DFT results

Crystal	Case	Functional	Mean internuclear distance r of the bonds taking part in the stretch [Å]
α-cristobalite SiO2(101) with 4.9 single silanols per nm²	band of the O-H stretch of weakly hydrogen-bonded OH bonded to Si (the lower in wavenumber of 2 such; one mode per cell) at the reacting site before the step O-HfCl3* + O → O-HfOCl2* + Cl (earlier: HfCl4 binds at O-H and loses Cl as HCl), 1.6 nm² cell	DFT-PBEsol	0.984